Calculated properties

Q: What does PBEsol give for neutral V_Cd (next to 4 S) in trigonal Cd3S2Te (#156) (24-atom supercell, elemental reference states) (remark: doubtful)?
A: The energy of formation is 2.97 eV.

Task: estimate the r2SCAN result for neutral V_W (next to 8 W) in trigonal MoW4Nb (#156) (periodic cell with 36 atoms).
Answer: density of states N(E) averaged over approximately E_F ± 0.4 eV 0.491 states/eV per atom

Task: estimate the HSE06 result for LiNbO3-type ZnGeO3 (#161).
Answer: computed largest spacing between adjacent energy levels near the Fermi level 3.683 eV and computed HOMO-LUMO energy gap ΔE_HL 3.683 eV

Q: What does r2SCAN give for Pd_Ag (site 4 of 9) in trigonal Sn4Ag9Au3 (#156) (dopant: Pd, 11.1%)?
A: The density of states N(E) averaged over approximately E_F ± 0.4 eV is 0.334 states/eV per atom.

Task: estimate the HSE06 result for neutral V_Sb (site 1 of 4) in monoclinic Ge2Sb4STe7 (#6) (28-atom supercell, elemental reference states) (remark: doubtful: it includes the strain energy of another functional's geometry).
Answer: energy of formation 1.13 eV

Q: What does r2SCAN give for rhombohedral ordered Ga0.5Al0.5Bi (#160)?
A: The unit cell dimension a is 4.500 angstrom and the lattice parameter c is 22.02 angstrom.

Q: What does DSH give for monoclinic ordered Mg0.75Zn0.25O (#15)?
A: The computed largest spacing between adjacent energy levels near the Fermi level is 6.931 eV and the computed HOMO-LUMO energy gap ΔE_HL is 6.931 eV.

Task: estimate the PET-OMat-S (machine-learned potential) result for P_Se (next to 3 Cd and 3 Pb) in monoclinic CdPb4Se2Te3 (#8) (site fraction 1/6).
Answer: energy of substitution 1.53 eV

Q: What does PET-OMat-S (machine-learned potential) give for Co_Pt in tetragonal PtLaMgGe2 (#119) (site fraction 1/5)?
A: The energy of substitution is 1.51 eV.

Task: estimate the TASK result for a (001) slab of orthorhombic Na3BrI2 (#71) (13.3-Å-thick slab).
Answer: E_vac − E_VBM 6.14 eV

Task: estimate the rMS-RPBEl result for a (001) slab of orthorhombic W6V5Ti (#71) (19.5-Å-thick slab).
Answer: computed band gap E_g 0.00 eV

Task: estimate the AM05 result for rhombohedral Mo3Ta2 (#166) (remark: doubtful: it includes the strain energy of another functional's geometry).
Answer: E_f -0.17 eV/atom

Q: What does r²SCAN0 give for P_N in antiferroelectric NaCN (site fraction 1/16) (remark: doubtful: the cell isn't fully relaxed)?
A: The computed largest spacing between adjacent energy levels near the Fermi level is 6.060 eV and the computed HOMO-LUMO energy gap ΔE_HL is 6.060 eV.

Task: estimate the HSE06 result for Fe_Mo in tetragonal MoTaN (#129) (site fraction 1/8).
Answer: density of states N(E) averaged over approximately E_F ± 0.4 eV 0.237 states/eV per atom, spin polarization around the Fermi energy 10.93 %, net spin magnetization integrated over the cell 2.478 Bohr magnetons and max. atomic spin moment m_s 3.017 Bohr magnetons

Q: What does MACE-MPA-0 (machine-learned potential) give for Sn4Ge6S2Te5Se3 (Pm)?
A: The Sn2Ge3SSe4–Sn2Ge3STe4 mixing energy (R3m endmembers as reference) is 5.906 meV per atom.

Task: estimate the HSE06 result for the (101) surface of FeIr3Ga2 (P4/mmm) (11.4 Å film).
Answer: density of states N(E) averaged over approximately E_F ± 0.2 eV 0.250 states/eV per atom, spin polarization around the Fermi energy -8.20 % and max. atomic spin moment m_s 3.680 Bohr magnetons

Q: What does PBEsol give for monoclinic Zn6Ag3Au2 (#12)?
A: The volume per atom is 16.1 A^3/atom.

Q: What does r²SCAN+SOC give for P substituting for S in TaNb4Se2S2 (C2/m) (1 in 6)?
A: The density of states N(E) averaged over approximately E_F ± 0.4 eV is 0.481 states/eV per atom.

Q: What does PBEsol give for trigonal InAgSr (#157)?
A: The density of states N(E) averaged over approximately E_F ± 0.4 eV is 0.585 states/eV per atom.

Q: What does GAM give for a two-dimensional structure of monoclinic AgNCO (#11) (3-layer slab)?
A: The m_h* (harmonic average over directions) is 1.717 mₑ.

Q: What does HSE06 give for vanadium on the uranium site in tetragonal UK2O4 (#139) (dopant: V, 20%)?
A: The computed largest spacing between adjacent energy levels near the Fermi level is 3.028 eV, the computed HOMO-LUMO energy gap ΔE_HL is 0.364 eV, the net spin magnetization integrated over the cell is 1 Bohr magnetons and the max. atomic spin moment m_s is 0.271 Bohr magnetons.

Q: What does vdW-DF2 give for a (010) slab of orthorhombic Mn2TaB4 (#71) (7.8-Å-thick slab)?
A: The work function is 5.22 eV.

Q: What does HSE12 give for a sheet of InGeTe3 (P-31m) (2 layers) (remark: doubtful)?
A: The m_h* (harmonic average over directions) is 0.262 mₑ.

Task: estimate the r2SCAN result for the (10-10) surface of Zr2NiP2 (P63/mmc) (13.0 Å film).
Answer: work function 3.72 eV

Q: What does AM05 give for neutral V_In (next to 2 Co and 8 In) in trigonal In8Co (#157) (27-site supercell, μ_In at the In-rich limit) (remark: doubtful: it includes the strain energy of another functional's geometry)?
A: The energy of formation is 1.05 eV.

Q: What does PBEsol give for Y2FeC2 (C2/m)?
A: The total magnetic moment per atom is 0.12 μB per atom.

Task: estimate the LDA result for a (010) slab of monoclinic Sn5PbTe6 (#12) (13.4-Å-thick slab).
Answer: computed band gap E_g 0.41 eV

Task: estimate the PBEsol result for a (001) slab of monoclinic PtSbAs (#14) (12.5-Å-thick slab).
Answer: γ_surf 0.89 J m⁻²

Task: estimate the r2SCAN result for triclinic In2Pt3PdCa4 (#1).
Answer: ρ 7.915 g/cc, mean nearest-neighbor separation 2.811 angstrom, unit cell dimension a 5.693 angstrom, b-axis length 5.803 angstrom, lattice parameter c 8.143 angstrom and avg. distance from Pt to its 10 NNs 2.994 angstrom

Q: What does r2SCAN give for a (101) slab of tetragonal PdNb (#123) (13.8-Å-thick slab)?
A: The density of states N(E) averaged over approximately E_F ± 0.2 eV is 0.879 states/eV per atom.

Q: What does DD-r²SCANH give for triclinic Bi2Mg2Sr (#2)?
A: The computed largest spacing between adjacent energy levels near the Fermi level is 0.742 eV and the computed HOMO-LUMO energy gap ΔE_HL is 0.742 eV.

Q: What does SG4 give for a neutral He interstitial in Rh2CuSi (P4/mmm) (32-atom cell)?
A: The density of states N(E) averaged over approximately E_F ± 0.4 eV is 0.416 states/eV per atom.